First-principles data

atomic Cl adsorbed on α-cristobalite SiO2(101) with 4.9 Si-CH3 per nm², 0.61 adsorbates per nm²
functional: rev-vdW-DF2//r²SCAN+rVV10
remark: not checked against measurements; at best metastable, as a reacted form is lower in r2SCAN+rVV10
adsorption energy (negative if bound): -0.41 eV
adsorption energy (against half a free Cl2 molecule): 1.01 eV